DFT results

| Compound | Symmetry | Case | Theory | Result |
|---|---|---|---|---|
| trigonal MnFe5Se6 | P-3m1 | - | r2SCAN | electronic density of states near the Fermi level (within about 0.4 eV) 0.683 states/eV per atom; spin polarisation of the electronic states near the Fermi level -10.18 %; largest on-site spin moment 3.760 μB |
| hexagonal Laves phase NbFe2 | - | spin polarization neglected | r2SCAN | electronic density of states near the Fermi level (within about 0.4 eV) 1.391 states/eV per atom; energy relative to the ferromagnetically initialized state 406.7 meV per Fe atom |